formula	space group	case	theory	remark	step formation energy per length (extrapolated to an isolated step from terraces 7.9 to 15.8 Å wide) [meV/Å]
Co	#194	ledge along [1̄21̄0] on the (101̄0)-oriented surface, unreconstructed, one layer high	LDA on rescaled PBEsol geometries	the same calculation in r2SCAN+rVV10 missed its lab check	137.0